First-principles data

| Formula | Symmetry | System | Theory | Remark | Result |
|---|---|---|---|---|---|
| bare buckled-dimer Si(100)-p(2×2) + Br (6.8 nm⁻²) | - | recoil ejection of SiBr from the surface, SiBr recoiling as a unit along the outward normal, bound to the surface by 3 Si–Si bonds, its Si initially 2.10 Å below the uppermost atom, 1.18 nm² supercell at 0 K | r2SCAN molecular dynamics | this method missed its lab check on differences between elements' cohesive energies; a weaker kick already tears the group apart; the threshold for a recoil of one of its atoms alone could be quite different | recoil energy threshold 16.1 eV; ratio of the recoil energy threshold to the removal energy with atoms held fixed 2.59 |
| periclase (magnesia) | - | substitutional lead impurity at the magnesium site (PbMg), charge +1, spin 1/2, about Oh symmetry, nucleus: O with 5 Mg at 2.02 to 2.16 Å and 1 Pb at 2.24 Å, 2.24 Å from the atom with the most spin, mean of 6 alike | HSE | - | ¹⁷O principal hyperfine coupling constant (smallest in magnitude) -58.0 MHz; oxygen-17 hyperfine interaction tensor eigenvalue with the middle absolute value -58.0 MHz; largest-magnitude principal value of the ¹⁷O hyperfine tensor -114 MHz; core spin-polarisation contribution to A_iso(¹⁷O) 14.4 MHz |
| AlClF2_ads → AlF2_ads + Cl_ads on aluminum-terminated Ni2Al3(10-11) | - | - | rev-vdW-DF2 | this method missed its lab check | Ea from the adsorbed reactant 0.43 eV; Ea,app (from the gas-phase reactant) -2.14 eV |
| aqueous conversion of [Pb(C2H5O7P2)(H2O)3]⁻ (roughly square pyramidal, singlet, ligand bound by 2 phosphoryl O, protonated at alcohol O and phosphoryl O) to [Pb(C2H5O7P2)(H2O)]⁻ (seesaw, singlet, ligand bound by 3 phosphoryl O, protonated at alcohol O and phosphoryl O) | - | balanced by liquid water; ligand, in any protonation state: 1-hydroxyethane-1,1-diphosphonate | LC-ωPBE-D3(BJ)/SMD//B3LYP-D4 with no outer waters | not checked against measurements | ΔG⦵ at 25 °C -33.4 kJ mol⁻¹ |
| (101)-oriented α-cristobalite SiO2 with a single-silanol surface concentration of 4.9 × 10¹⁴ cm⁻² | - | C atom (in C6H17N2OZr; bonded to 2 H, N and C; one of 2 alike) of the adsorbed product of the step O-Zr(NEtMe)3* + H2O → O-Zr(NEtMe)2(OH)* + HNEtMe (earlier: Zr(NEtMe)4 binds at O-H and loses NEtMe as HNEtMe), coverage 0.61 × 10¹⁴ cm⁻² | PBEsol ΔSCF on r2SCAN+rVV10 geometries | not checked against measurements; the product may have lower forms | C 1s binding energy shift relative to the C bonded to 2 H, N and C in Zr(NEtMe)4 vapor -0.15 eV |
| amorphous In-Zn oxide (In:Zn = 1:2) | - | O atom (bonded to 2 In and 1 Zn; to 3 In and 1 Zn without the defect; 3.18 Å from the defect) at interstitial H (charge -1; as a hydroxyl; nearest metals Zn at 2.4 Å, Zn at 2.5 Å, In at 2.9 Å, Zn at 3.0 Å and In at 3.1 Å) | r²SCAN | such values missed their lab check; a learned potential made the glass; it may ionize in a larger cell; metals trap two of the electrons, and in HSE06 such forms are almost never as stable as charge +1; includes a lasting rearrangement of the glass | ¹⁷O NMR quadrupolar coupling parameter C_Q 2.60 MHz; EFG tensor asymmetry 0.55 |
| amorphous form of InGaZnO4 | - | H atom (neighbours Ga at 1.73 Å (which has 4 O), In at 2.05 Å (4 O); nearest O at 2.45 and 2.50 Å) at an O vacancy holding one H (charge 0; as H on metal; the missing O was bonded to 1 In, 1 Ga and 1 Zn; nearest metals Ga at 1.9 Å, Zn at 1.9 Å, In at 2.5 Å, Ga at 2.6 Å and In at 2.9 Å) | LAK on r2SCAN geometries | not checked against measurements; a learned potential made the glass; it may ionize in a larger cell; this form is never the stable one in HSE06 | ¹H isotropic hyperfine parameter a 42.7 MHz; principal value of A(¹H) with the smallest magnitude 38.7 MHz; principal value of A(¹H) with the second-largest magnitude 40.6 MHz; ¹H hyperfine interaction along the principal axis of strongest coupling 48.8 MHz |
| amorphous form of In2O3 | - | O atom (bonded to 4 In; 3.02 Å from the defect) at an O vacancy (charge 0; the missing O was bonded to 3 In; nearest metals In at 1.8 Å, In at 2.0 Å, In at 2.6 Å, In at 3.5 Å and In at 3.8 Å) | r²SCAN | not checked against measurements; a learned potential made the glass; the structure isn't a minimum in HSE06; with the core hole its sign may differ | initial-state ΔBE(O 1s) vs. the O mean in the defect-free film 0.29 eV; initial-state contribution to the O 1s binding energy shift, referenced to the same atom with no defect present 0.19 eV |
| theta-aluminum oxide | - | nitrogen-hydrogen pair (N_O–H_i), charge-state-specific ground-state geometry | HSE | the pair may not be bound; not checked against measurements | lowest principal elastic dipole moment at charge +2 and EF = Ev (positive sign: defect expands the lattice) -6.7 eV; intermediate principal value of the elastic dipole tensor (positive = expansive) for charge state +2, Fermi level at the VBM 11.0 eV; most positive principal value of the elastic dipole tensor for charge state +2, Fermi level pinned at the VBM (positive for an expansive defect) 16.2 eV |
| clean (001)-oriented monoclinic HfO2 surface | - | Al atom (bonded to 3 Cl, and to 2 O of the surface) of intact adsorbed AlCl3, coverage 0.95 × 10¹⁴ cm⁻² | r2SCAN+rVV10 | the surface is metastable, as it has a lower form; at best metastable, as a reacted form is lower | Al-Cl bond length (min) 2.14 Å; maximum bond distance r_max(Al–Cl) 2.39 Å; shortest Al–O_surf bond distance 1.83 Å; maximum bond length r_max(Al–O_surf) 1.84 Å; vertical distance above the highest heavy atom of the adsorbate-free surface 1.1 Å |
| the aqueous cleavage of the Si-Si bond of SiH2(NH2)-SiH3 (a cluster model of silicon-rich nitride) by HF | - | 3 further explicit waters, etchant at 1 mol/L, associative path | ωB97M-V/C-PCM//B3LYP-D4 | this method missed its lab check | Gibbs free energy of the reactant complex relative to the separated reactants at 25 °C 19.7 kJ mol⁻¹; G_rel of the 1st TS (forming Si–F bond, 25 °C, zero at separated reactants) 20.9 kJ mol⁻¹; ΔG of the first intermediate (adduct) vs. separated reactants at 25 °C -41.7 kJ mol⁻¹; relative Gibbs energy of the adduct INT2 (25 °C, separated reactants as zero) 8.5 kJ mol⁻¹; Gibbs free energy of TS3 relative to separated reactants (Si–Si cleavage, 25 °C) 46.2 kJ mol⁻¹; relative Gibbs energy of IM3 at 25 °C (bond broken, new group bound to the center, separated reactants = 0) 29.7 kJ mol⁻¹ |
| Hf0.25Zr0.75O2:Gd (12.5 cat%) in the monoclinic P21/c phase with compensating V_O on 3.12% of sites | - | fully relaxed, single Zr21Hf7Gd4O62 SQS | HSE06 on r2SCAN+rVV10 geometries | not checked against measurements; the polar phase is strongly distorted; a more distorted form of the stress-free polar phase is lower; 4f levels left out | highest occupied state relative to that of the ferroelectric Pca2_1 phase (anion alignment) -0.12 eV; conduction band edge relative to that of the polar Pca21 phase, with levels aligned at the anions -0.16 eV |
| diamond-cubic germanium | #227 | interstitial carbon atom (C_i), at the measured lattice, charge +1, spin 1/2, about C2v symmetry, nucleus: Ge with 4 Ge at 2.44 to 2.45 Å, 7.31 Å from the atom with the most spin, mean of 4 alike | PBEsol on HSE06 geometries | the isotropic part lacks core polarization | ⁷³Ge Fermi contact hyperfine interaction -1.57 MHz; anisotropic ⁷³Ge hyperfine coupling constant b (A∥ = a + 2b) -0.31 MHz |
| a-GaZnO (Ga:Zn = 2:1) | - | Ga atom (bonded to 4 O; 3.76 Å from the defect) at interstitial H (charge -1; as H on metal; nearest metals Ga at 1.7 Å, Ga at 1.8 Å, Zn at 2.7 Å, Zn at 3.0 Å and Ga at 3.1 Å) | r²SCAN | not checked against measurements; a learned potential made the glass; usually not the lowest form at this charge; without the cell's charged background, about 0.2 eV higher per unit of positive charge; with the core hole its sign may differ | initial-state ΔBE(Ga 1s) vs. the Ga mean in the defect-free film 0.12 eV; initial-state contribution to the Ga 1s binding energy shift, referenced to the same atom with no defect present -0.19 eV |
| vacant Ge site near the interface between a SiO2 layer and the underlying Si0.5Ge0.5(001) held at the in-plane lattice constant of Si | - | in the Si0.5Ge0.5, 9.0 Å away from interface 2, site bonded to 2 germanium and 2 silicon atoms | r²SCAN | one site in one model; a nearby site is lower; a lower state of another sort isn't counted; the same calculation in HSE06 missed its lab check | spacing of the (q/q−1) and (q+1/q) charge transition levels, U_eff = ε(q/q−1) − ε(q+1/q), at q = +1 0.31 eV |
| Ge4Se3S | P-1 | Sn on S's site, an ordered alloy | DD-RSH-CAM | a lower state may be missing; a charge may not be stable | free-to-bound emission linewidth at 300 K (hole capture in charge state -1) 0.24 eV |